First-principles data

PBEsol run on trigonal magnesium cadmium zinc oxide MgCd2Zn3O6 (P3m1, #156) finished: G_VRH = 27.48 GPa, VRH-averaged elastic modulus E = 76.64 GPa, C11 = 166.0 GPa, C12 = 94.42 GPa, C13 = 89.04 GPa, C33 = 222.4 GPa